DFT results

[RPBE//r2SCAN+rVV10] α-cristobalite SiO2(101) with 4.9 single silanols per nm², reaction O-Si(SiCl3)Cl2* + tBuOH → O-Si(SiCl3)Cl(OtBu)* + HCl (co-reactant's ligand exchange; following O-H* + Si2Cl6 → O-Si(SiCl3)Cl2* + HCl; the grafted Si is bonded to one O of the surface; SiCl3 = trichlorosilyl), 1.63 nm² cell (remark: not checked against measurements): adsorption energy before reaction (negative if bound) = 0.05 eV, reaction energy (from the separated reactants to the separated products) = 0.19 eV, reaction energy (from the separated reactants to the adsorbed products, before desorption) = 0.07 eV, desorption energy of the gaseous product = 0.12 eV